DFT results

SnHg₃H₄ [P1̄, No. 2]
functional: r2SCAN
field gradient Vzz (Sn): 8.60 ×10²¹ V/m²
field gradient's asymmetry (Sn): 0.42

TlAu₂Rb₃Sb₂ [Pm, No. 6]
functional: r2SCAN+rVV10
field gradient Vzz (Tl): -8.00 ×10²¹ V/m²
field gradient's asymmetry (Tl): 0.85

Y₄P₃Te [P6₃/mmc, No. 194]
functional: r2SCAN
field gradient Vzz (Te): 5.93 ×10²¹ V/m²
field gradient's asymmetry (Te): 0.00

Sm2CoGa8 [P4/mmm]
functional: r2SCAN
field gradient Vzz (Co): -1.30 ×10²¹ V/m²
field gradient's asymmetry (Co): 0.00
quadrupole coupling size (Co): 13.2 MHz
highest NQR line (Co): 2.83 MHz

Fe2OF3 [Amm2]
functional: r2SCAN+U
field gradient Vzz (O): -4.73 ×10²¹ V/m²
field gradient's asymmetry (O): 0.03
quadrupole coupling size (O): 2.93 MHz
highest NQR line (O): 0.879 MHz

CuTaSi [Imma, No. 74]
functional: r2SCAN
field gradient Vzz (Ta): 7.31 ×10²¹ V/m²
field gradient's asymmetry (Ta): 0.36
quadrupole coupling size (Ta): 560 MHz
highest NQR line (Ta): 118 MHz
field gradient Vzz (Cu): -5.55 ×10²¹ V/m²
field gradient's asymmetry (Cu): 0.36

Fe₃Ca₃SbSi₂O₁₄ [P321, No. 150]
functional: r2SCAN+U
field gradient Vzz (Ca): -1.97 ×10²¹ V/m²
field gradient's asymmetry (Ca): 0.84
quadrupole coupling size (Ca): 1.94 MHz
highest NQR line (Ca): 0.385 MHz
field gradient Vzz (Fe): -5.76 ×10²¹ V/m²
field gradient's asymmetry (Fe): 0.40

LaRh2Zn2 [I4/mmm]
functional: r2SCAN
field gradient Vzz (La): -10.1 ×10²¹ V/m²
field gradient's asymmetry (La): 0.00
quadrupole coupling size (La): 50.5 MHz
highest NQR line (La): 10.8 MHz
field gradient Vzz (Rh): 7.03 ×10²¹ V/m²
field gradient's asymmetry (Rh): 0.00

Sn₂NiMg₈ [Immm, No. 71]
functional: r2SCAN
field gradient Vzz (Ni): -1.73 ×10²¹ V/m²
field gradient's asymmetry (Ni): 0.93
quadrupole coupling size (Ni): 6.78 MHz
highest NQR line (Ni): 3.85 MHz

NaSeO₂Br [P2₁/m, No. 11]
functional: r2SCAN
field gradient Vzz (Br): 4.07 ×10²¹ V/m²
field gradient's asymmetry (Br): 0.46
quadrupole coupling size (Br): 30.4 MHz
highest NQR line (Br): 15.7 MHz

Ga₄CaSrO₈ [Imm2, No. 44]
functional: r2SCAN
field gradient Vzz (Sr): 4.32 ×10²¹ V/m²
field gradient's asymmetry (Sr): 0.23
quadrupole coupling size (Sr): 31.9 MHz
highest NQR line (Sr): 5.29 MHz
field gradient Vzz (Ca): 3.78 ×10²¹ V/m²
field gradient's asymmetry (Ca): 0.81

Co3GeSb5 [P2/m]
functional: r2SCAN
field gradient Vzz (Ge): -11.4 ×10²¹ V/m²
field gradient's asymmetry (Ge): 0.23
quadrupole coupling size (Ge): 54.2 MHz
highest NQR line (Ge): 9.00 MHz

AgCu₃Ti₈ [P4/mmm, No. 123]
functional: r2SCAN
field gradient Vzz (Ag): -4.84 ×10²¹ V/m²
field gradient's asymmetry (Ag): 0.00

AgSc₆C₃ [P2₁/m, No. 11]
functional: r2SCAN
field gradient Vzz (Ag): 16.4 ×10²¹ V/m²
field gradient's asymmetry (Ag): 0.90

α-CsSO2F [Pnma]
functional: r2SCAN
field gradient Vzz (F): 17.7 ×10²¹ V/m²
field gradient's asymmetry (F): 0.06

YPdPt4Al2 [I4/mmm]
functional: r2SCAN
field gradient Vzz (Y): -2.04 ×10²¹ V/m²
field gradient's asymmetry (Y): 0.00
field gradient Vzz (Pd): -10.3 ×10²¹ V/m²
field gradient's asymmetry (Pd): 0.00
quadrupole coupling size (Pd): 164 MHz
highest NQR line (Pd): 49.2 MHz